DFT results

r²SCAN predicts that Zn4Te3Se in P-43m has a fixed-lattice el-ph contribution to dE_g/dT at room temperature of -0.30 meV/K, an electron-phonon zero-point renormalization of the band gap (fixed lattice) of -43 meV and an explicit electron-phonon contribution to the E_g shift at room temperature (zero-point plus thermal) of -112 meV.
r²SCAN predicts that ordered Mg0.5Hg0.5S in P3m1, trigonal has an implicit (volume expansion) part of the temperature derivative of the energy gap at room temperature of -0.03 meV/K, a thermal-expansion term of the zero-point band-gap renormalisation of -13 meV and a ΔE_g(300 K) from thermal expansion (incl. zero-point) of -14 meV.
r²SCAN predicts that BeSnP2 in I-42d has a slope of E_g(T) at room temperature of -0.26 meV/K, a ΔE_g(ZPR) of -66 meV, a vibrational correction to the energy gap at room temperature including zero-point motion of -115 meV, a ΔE_g (0 K → 300 K) of -49 meV and a mean optical dielectric constant of 9.80.
r²SCAN gives zinc-blende MgSe in F-43m a slope of E_g(T) at room temperature of -1.00 meV/K, a ΔE_g(ZPR) of -195 meV, a vibrational correction to the energy gap at room temperature including zero-point motion of -404 meV, a ΔE_g (0 K → 300 K) of -209 meV and a mean optical dielectric constant of 4.20. Measurements on MgSe (rock-salt, Fm-3m) find an electronic permittivity of 5.95.
r²SCAN predicts that Ag2Al2Te3Se in C2, monoclinic has a slope of E_g(T) at room temperature of -0.26 meV/K, a ΔE_g(ZPR) of -58 meV, a vibrational correction to the energy gap at room temperature including zero-point motion of -104 meV, a ΔE_g (0 K → 300 K) of -46 meV and a mean optical dielectric constant of 7.30.
r²SCAN gives Ca2TiO4 in Pnma, orthorhombic a slope of E_g(T) at room temperature of -0.74 meV/K, a ΔE_g(ZPR) of -562 meV, a vibrational correction to the energy gap at room temperature including zero-point motion of -675 meV, a ΔE_g (0 K → 300 K) of -113 meV and a mean optical dielectric constant of 3.30.
r²SCAN predicts that alpha-magnesium nitride has a slope of E_g(T) at room temperature of -0.49 meV/K, a ΔE_g(ZPR) of -335 meV, a vibrational correction to the energy gap at room temperature including zero-point motion of -405 meV, a ΔE_g (0 K → 300 K) of -70 meV and a mean optical dielectric constant of 4.90.
r²SCAN predicts that alpha-silver gallium oxide in R-3m, rhombohedral has a fixed-lattice el-ph contribution to dE_g/dT at room temperature of -0.23 meV/K, an electron-phonon zero-point renormalization of the band gap (fixed lattice) of -171 meV and an explicit electron-phonon contribution to the E_g shift at room temperature (zero-point plus thermal) of -204 meV.
r²SCAN predicts that MgInAlF6 in P312 has a slope of E_g(T) at room temperature of -1.77 meV/K, a ΔE_g(ZPR) of -585 meV, a vibrational correction to the energy gap at room temperature including zero-point motion of -965 meV, a ΔE_g (0 K → 300 K) of -380 meV and a mean optical dielectric constant of 2.30.
r²SCAN gives MgBe2Se3 in Cc, monoclinic a fixed-lattice el-ph contribution to dE_g/dT at room temperature of -0.44 meV/K, an electron-phonon zero-point renormalization of the band gap (fixed lattice) of -160 meV and an explicit electron-phonon contribution to the E_g shift at room temperature (zero-point plus thermal) of -237 meV.
r²SCAN gives chalcopyrite zinc tin arsenide an implicit (volume expansion) part of the temperature derivative of the energy gap at room temperature of -0.10 meV/K, a thermal-expansion term of the zero-point band-gap renormalisation of -19 meV and a ΔE_g(300 K) from thermal expansion (incl. zero-point) of -38 meV.
r²SCAN predicts that Na3GaS3 in P21/c has a fixed-lattice el-ph contribution to dE_g/dT at room temperature of -1.22 meV/K, an electron-phonon zero-point renormalization of the band gap (fixed lattice) of -296 meV and an explicit electron-phonon contribution to the E_g shift at room temperature (zero-point plus thermal) of -540 meV.
r²SCAN predicts that alpha-strontium metasilicate has a fixed-lattice el-ph contribution to dE_g/dT at room temperature of -0.97 meV/K, an electron-phonon zero-point renormalization of the band gap (fixed lattice) of -609 meV and an explicit electron-phonon contribution to the E_g shift at room temperature (zero-point plus thermal) of -780 meV.
r²SCAN gives rhombohedral YOF in R-3m a fixed-lattice el-ph contribution to dE_g/dT at room temperature of -0.84 meV/K, an electron-phonon zero-point renormalization of the band gap (fixed lattice) of -719 meV and an explicit electron-phonon contribution to the E_g shift at room temperature (zero-point plus thermal) of -836 meV.
r²SCAN gives Cu3NbSe2S2 in Cmm2 a fixed-lattice el-ph contribution to dE_g/dT at room temperature of -0.24 meV/K, an electron-phonon zero-point renormalization of the band gap (fixed lattice) of -37 meV and an explicit electron-phonon contribution to the E_g shift at room temperature (zero-point plus thermal) of -88 meV.
r²SCAN predicts that aluminum tetraoxycarbide (Al4CO4) in Cmc21, orthorhombic has a fixed-lattice el-ph contribution to dE_g/dT at room temperature of -0.70 meV/K, an electron-phonon zero-point renormalization of the band gap (fixed lattice) of -682 meV and an explicit electron-phonon contribution to the E_g shift at room temperature (zero-point plus thermal) of -793 meV.
r²SCAN gives ordered CdTe0.5Se0.5 in I-42d, tetragonal a slope of E_g(T) at room temperature of -0.32 meV/K, a ΔE_g(ZPR) of -50 meV, a vibrational correction to the energy gap at room temperature including zero-point motion of -122 meV, a ΔE_g (0 K → 300 K) of -72 meV and a mean optical dielectric constant of 7.10.
r²SCAN gives MgMoN2 in P63/mmc, hexagonal a fixed-lattice el-ph contribution to dE_g/dT at room temperature of -0.12 meV/K, an electron-phonon zero-point renormalization of the band gap (fixed lattice) of -79 meV and an explicit electron-phonon contribution to the E_g shift at room temperature (zero-point plus thermal) of -97 meV.
r²SCAN predicts that Ga4SiO8 in C2/m, monoclinic has a slope of E_g(T) at room temperature of -0.80 meV/K, a ΔE_g(ZPR) of -678 meV, a vibrational correction to the energy gap at room temperature including zero-point motion of -799 meV, a ΔE_g (0 K → 300 K) of -121 meV and a mean optical dielectric constant of 3.50.
r²SCAN predicts that Tl2SiSe3 in P-1 has a fixed-lattice el-ph contribution to dE_g/dT at room temperature of -0.59 meV/K, an electron-phonon zero-point renormalization of the band gap (fixed lattice) of -94 meV and an explicit electron-phonon contribution to the E_g shift at room temperature (zero-point plus thermal) of -233 meV.
r²SCAN gives Sr2SnS4 in Ama2, orthorhombic a fixed-lattice el-ph contribution to dE_g/dT at room temperature of -1.27 meV/K, an electron-phonon zero-point renormalization of the band gap (fixed lattice) of -250 meV and an explicit electron-phonon contribution to the E_g shift at room temperature (zero-point plus thermal) of -510 meV.
r²SCAN predicts that FeSi4P4 in P1, triclinic has an implicit (volume expansion) part of the temperature derivative of the energy gap at room temperature of 0.00 meV/K, a thermal-expansion term of the zero-point band-gap renormalisation of -2 meV and a ΔE_g(300 K) from thermal expansion (incl. zero-point) of -1 meV.
r²SCAN predicts that BaSi7P10 in P1, triclinic has a slope of E_g(T) at room temperature of -0.32 meV/K, a ΔE_g(ZPR) of -75 meV, a vibrational correction to the energy gap at room temperature including zero-point motion of -135 meV, a ΔE_g (0 K → 300 K) of -60 meV and a mean optical dielectric constant of 10.00.
r²SCAN predicts that α-aluminum oxide has a fixed-lattice el-ph contribution to dE_g/dT at room temperature of -0.57 meV/K, an electron-phonon zero-point renormalization of the band gap (fixed lattice) of -719 meV and an explicit electron-phonon contribution to the E_g shift at room temperature (zero-point plus thermal) of -787 meV.